Simulation summary

CoCd2 (Fddd) by RPBE -> N(E) within ~0.4 eV of E_F 0.725 states/eV per atom, near-E_F spin polarization -47.66 %, highest spin moment of any atom 1.344 μ_B
LiCuZr4S8 (F-43m) by GFN1-xTB (tight binding) -> N(E) within ~0.4 eV of E_F 0.826 states/eV per atom, Voigt–Reuss–Hill shear modulus 21.37 GPa, Hill-averaged Young's modulus 58.23 GPa, elastic stiffness coefficient c11 92.95 GPa, elastic stiffness coefficient c12 59.42 GPa, elastic stiffness coefficient c44 25.13 GPa